Calculated properties

| compound | symmetry | system | method | remark | result |
|---|---|---|---|---|---|
| alpha-Al2O3 | R-3c | C on O's site next to Ga on Al's site, charge -2 | r²SCAN | such values missed their lab check | initial-state O 1s binding-energy shift from the perfect crystal (one atom 1.5 Å from the defect's centre) -1.12 eV; initial-state O 1s binding-energy shift from the perfect crystal (one atom 2.1 Å from the defect's centre) -0.80 eV; initial-state O 1s binding-energy shift from the perfect crystal (one atom 2.3 Å from the defect's centre) -1.38 eV; initial-state O 1s binding-energy shift from the perfect crystal (one atom 2.7 Å from the defect's centre) -0.41 eV; initial-state O 1s binding-energy shift from the perfect crystal (one atom 3.0 Å from the defect's centre) -0.61 eV; initial-state O 1s binding-energy shift from the perfect crystal (one atom 3.1 Å from the defect's centre) -1.94 eV |
| InGaZnO4 | P2/m, No. 10 | V_O, row-ordered Ga/Zn, charge state +2, at the O site coordinated to 1 Ga (1.94 Å) and 3 In (2.21–2.23 Å) | r²SCAN | such values missed their lab check | initial-state O 1s binding-energy shift from the perfect crystal (mean over 2 atoms 3.3 Å from the defect's centre, the higher in value of 2 sorts there) 0.64 eV; initial-state O 1s binding-energy shift from the perfect crystal (one atom 3.4 Å from the defect's centre) 0.44 eV; initial-state O 1s binding-energy shift from the perfect crystal (one atom 3.5 Å from the defect's centre) 0.44 eV; initial-state O 1s binding-energy shift from the perfect crystal (one atom 4.1 Å from the defect's centre) 1.47 eV; initial-state O 1s binding-energy shift from the perfect crystal (mean over 2 atoms 5.2 Å from the defect's centre) 0.91 eV |
| ordered Hf0.5Zr0.5O2 | Pc, No. 7 | (O_i–Si_Hf) defect complex, polar o-phase, Hf/Zr on alternating (001) planes, q = -2, at sites O (2 Hf at 2.04–2.13 Å, 1 Zr at 2.17 Å) and O (2 Zr at 2.03–2.16 Å, 1 Hf at 2.13 Å) | r²SCAN | such values missed their lab check | initial-state O 1s binding-energy shift from the perfect crystal (one atom 0.4 Å from the defect's centre) -0.55 eV; initial-state O 1s binding-energy shift from the perfect crystal (one atom 2.2 Å from the defect's centre) 0.18 eV; initial-state O 1s binding-energy shift from the perfect crystal (one atom 2.4 Å from the defect's centre) -0.99 eV; initial-state O 1s binding-energy shift from the perfect crystal (one atom 2.5 Å from the defect's centre, the lower in value of 2 sorts there) -0.84 eV; initial-state O 1s binding-energy shift from the perfect crystal (one atom 2.5 Å from the defect's centre, the higher in value of 2 sorts there) 0.04 eV; initial-state O 1s binding-energy shift from the perfect crystal (one atom 2.6 Å from the defect's centre) -0.75 eV |
| cubic In2O3 | - | (O_i–H_i) defect complex, q = +1 | r²SCAN | such values missed their lab check | initial-state O 1s binding-energy shift from the perfect crystal (one atom 3.3 Å from the defect's centre, the lower in value of 2 sorts there) 0.27 eV; initial-state O 1s binding-energy shift from the perfect crystal (one atom 3.3 Å from the defect's centre, the higher in value of 2 sorts there) 0.35 eV; initial-state O 1s binding-energy shift from the perfect crystal (one atom 3.5 Å from the defect's centre) 0.44 eV; initial-state O 1s binding-energy shift from the perfect crystal (one atom 3.6 Å from the defect's centre) 0.38 eV; initial-state O 1s binding-energy shift from the perfect crystal (one atom 3.7 Å from the defect's centre) 0.63 eV |
| low quartz (SiO2) | - | (Ge_Si–F_O) defect complex, q = +1 | r²SCAN | such values missed their lab check | initial-state O 1s binding-energy shift from the perfect crystal (one atom 3.4 Å from the defect's centre, the lower in value of 2 sorts there) 0.75 eV; initial-state O 1s binding-energy shift from the perfect crystal (one atom 3.4 Å from the defect's centre, the higher in value of 2 sorts there) 0.88 eV; initial-state Si 2p binding-energy shift from the perfect crystal (mean over 2 atoms 3.5 Å from the defect's centre) 0.94 eV; initial-state O 1s binding-energy shift from the perfect crystal (one atom 3.5 Å from the defect's centre) 1.26 eV; initial-state O 1s binding-energy shift from the perfect crystal (one atom 3.8 Å from the defect's centre) 0.72 eV; initial-state O 1s binding-energy shift from the perfect crystal (one atom 4.2 Å from the defect's centre) 0.86 eV |
| monoclinic ZrO2 | P21/c | F on O's site next to a vacancy of Zr, charge -3, on the O site with 3 Zr at 2.05 to 2.16 Å | r²SCAN | such values missed their lab check | initial-state O 1s binding-energy shift from the perfect crystal (one atom 2.4 Å from the defect's centre, the 3rd highest in value of 3 sorts there) -1.18 eV; initial-state O 1s binding-energy shift from the perfect crystal (one atom 2.4 Å from the defect's centre, the 2nd highest in value of 3 sorts there) -1.10 eV; initial-state O 1s binding-energy shift from the perfect crystal (one atom 2.4 Å from the defect's centre, the highest in value of 3 sorts there) -0.98 eV; initial-state O 1s binding-energy shift from the perfect crystal (one atom 2.9 Å from the defect's centre) -1.19 eV; initial-state O 1s binding-energy shift from the perfect crystal (one atom 3.0 Å from the defect's centre) -1.10 eV; initial-state O 1s binding-energy shift from the perfect crystal (one atom 3.2 Å from the defect's centre) -0.38 eV |
| rutile (TiO2) | - | Y_Ti, q = -1 | r²SCAN | such values missed their lab check | initial-state O 1s binding-energy shift from the perfect crystal (mean over 2 atoms 2.1 Å from the defect's centre) -0.16 eV; initial-state O 1s binding-energy shift from the perfect crystal (mean over 4 atoms 2.2 Å from the defect's centre) -0.32 eV; initial-state O 1s binding-energy shift from the perfect crystal (mean over 4 atoms 3.4 Å from the defect's centre) 0.09 eV |
| β-Ga2O3 | C2/m, No. 12 | (V_Ga–Ge_Ga) defect complex, charge state -2, at the Ga site coordinated by 4 O at 1.84–1.87 Å | r²SCAN | such values missed their lab check | initial-state O 1s binding-energy shift from the perfect crystal (mean over 4 atoms 1.9 Å from the defect's centre, the lower in value of 2 sorts there) -0.92 eV; initial-state O 1s binding-energy shift from the perfect crystal (mean over 2 atoms 1.9 Å from the defect's centre, the higher in value of 2 sorts there) -0.85 eV; initial-state O 1s binding-energy shift from the perfect crystal (mean over 2 atoms 3.8 Å from the defect's centre) -2.02 eV |
| monoclinic HfO2 | P21/c, No. 14 | B_i, q = -1 | r²SCAN | such values missed their lab check | initial-state O 1s binding-energy shift from the perfect crystal (one atom 1.4 Å from the defect's centre) 1.46 eV; initial-state O 1s binding-energy shift from the perfect crystal (one atom 2.3 Å from the defect's centre) 0.00 eV; initial-state O 1s binding-energy shift from the perfect crystal (one atom 2.7 Å from the defect's centre, the lower in value of 2 sorts there) -0.50 eV; initial-state O 1s binding-energy shift from the perfect crystal (one atom 2.7 Å from the defect's centre, the higher in value of 2 sorts there) -0.24 eV; initial-state O 1s binding-energy shift from the perfect crystal (one atom 2.8 Å from the defect's centre) -0.06 eV; initial-state O 1s binding-energy shift from the perfect crystal (one atom 2.9 Å from the defect's centre, the lower in value of 2 sorts there) -0.43 eV |
| alpha-SnO | - | (H_i–H_i) defect complex, q = +2 | r²SCAN | such values missed their lab check | initial-state O 1s binding-energy shift from the perfect crystal (one atom 0.8 Å from the defect's centre) 0.97 eV; initial-state O 1s binding-energy shift from the perfect crystal (one atom 2.0 Å from the defect's centre) 1.26 eV; initial-state O 1s binding-energy shift from the perfect crystal (one atom 2.3 Å from the defect's centre) 0.30 eV; initial-state O 1s binding-energy shift from the perfect crystal (one atom 2.9 Å from the defect's centre) 0.23 eV; initial-state O 1s binding-energy shift from the perfect crystal (one atom 3.1 Å from the defect's centre) 0.58 eV; initial-state O 1s binding-energy shift from the perfect crystal (one atom 3.4 Å from the defect's centre) 0.41 eV |
| zircon (ZrSiO4) | - | V_Si, q = -4 | r²SCAN | such values missed their lab check | initial-state O 1s binding-energy shift from the perfect crystal (mean over 4 atoms 1.8 Å from the defect's centre) -2.62 eV; initial-state O 1s binding-energy shift from the perfect crystal (mean over 4 atoms 3.4 Å from the defect's centre) -1.09 eV; initial-state O 1s binding-energy shift from the perfect crystal (mean over 2 atoms 3.6 Å from the defect's centre) -1.04 eV |
| rutile SnO2 | - | Nb_Sn, q = +1 | r²SCAN | such values missed their lab check | initial-state O 1s binding-energy shift from the perfect crystal (mean over 2 atoms 2.0 Å from the defect's centre, the lower in value of 2 sorts there) 0.59 eV; initial-state O 1s binding-energy shift from the perfect crystal (mean over 4 atoms 2.0 Å from the defect's centre, the higher in value of 2 sorts there) 0.68 eV; initial-state O 1s binding-energy shift from the perfect crystal (mean over 4 atoms 3.6 Å from the defect's centre) 0.30 eV |